DFT results

At the Boltzmann equation in r2SCAN level, Ac5Rh2O12 (space group C2/m) (remark: without scattering by spins) shows a κ_L,max/κ_L,min at 300 K (r2SCAN, BTE) of 1.84, a minimum over directions of the lattice thermal conductivity κ_l at 300 K from r2SCAN Boltzmann transport of 5.52 W/(m K) and a r2SCAN direction-averaged lattice thermal conductivity κ_L at 300 K of 7.51 W/(m K).